MgPd7Sb2As2 (C2/m), Pb substituting for As, 1 in 8
functional: HSE
remark: doubtful
substitution energy: 0.75 eV

Cd3Hg3S2Te4 (Pm), Cl substituting for Te (site 2 of 4), 1 in 8
functional: PET-MAD-S 1.6 (machine-learned potential)
substitution energy: -0.64 eV

Ti4SrO8 (R-3m, #166), Zr(Ti) (site 1 of 2), 1 in 8
functional: GGA-PBEsol
substitution energy: -0.19 eV

Sc8Si3Te4Se (R-3m, #166), W(Sc) (next to 3 Si and 3 Te), 1 in 16
functional: r²SCAN
substitution energy: 3.73 eV

Al7InP2As6 (Pm, #6), Pb(Al) (site 6 of 7), 1 in 14
functional: SevenNet-0 (machine-learned potential)
substitution energy: 1.80 eV

spinel In2CdO4, Cu(In), 1 in 8
functional: r²SCAN+rVV10
substitution energy: 3.60 eV

Zr3Se2Te4 (P-3m1, #164), Bi(Se), 1 in 8
functional: LDA
remark: doubtful: it includes the strain energy of another functional's geometry
substitution energy: 2.23 eV

Cr23C6 (Fm-3m), Rh substituting for Cr (3-fold site), 1 in 23
functional: r²SCAN
substitution energy: 0.72 eV

In7GaAs7Sb (Cm), Zn substituting for In (site 1 of 5), 1 in 14
functional: HSE
remark: doubtful: it includes the strain energy of another functional's geometry
substitution energy: 0.78 eV

SnSc2MgO6 (R3, #146), Zn(Mg), 1 in 4
functional: GGA-PBEsol
substitution energy: 2.87 eV

chalcopyrite SnCdAs2, Sb(Sn), 1 in 8
functional: r²SCAN
remark: doubtful
substitution energy: 0.99 eV

Ti3C2Si (P63/mmc, #194), Nb(Ti) (3-fold site), 1 in 24
functional: GGA-PBEsol
substitution energy: 0.38 eV